Ta(110) bonded to Si3N4(10−10) (β-silicon nitride structure) by r2SCAN+rVV10 with HSE06 band edges -> electron barrier 2.81 eV